MnPO3F (P-3m1); r²SCAN+rVV10; net spin moment: 0.00 μB/atom
LiReO4 (R-3); r²SCAN+rVV10; net spin moment: 0.00 μB/atom
SrSc2ThO6 (No. 121); r2SCAN; net spin moment: 0.00 μB/atom
KSr2ClF4 (No. 99); r2SCAN; net spin moment: 0.00 μB/atom
K3Si2F11 (No. 12); r²SCAN+rVV10; net spin moment: 0.00 μB/atom
EuMoN2 (No. 194); PBE; net spin moment: 1.74 μB/atom
NiCr2S2Cl4 (No. 12); r²SCAN+rVV10; net spin moment: 0.00 μB/atom
Cs2NiBr6 (No. 225); r2SCAN; net spin moment: 0.00 μB/atom
Rb2CrF4 (P4/mmm); r²SCAN+U; net spin moment: 0.00 μB/atom
Cu2ICl (P-4m2); r²SCAN+rVV10; net spin moment: 0.00 μB/atom
Tl2SnSb2Se6 (No. 147); r²SCAN+rVV10; net spin moment: 0.00 μB/atom
GdIrAgH6 (F-43m); r2SCAN (remark: the magnetic order is undecided); net spin moment: 0.00 μB/atom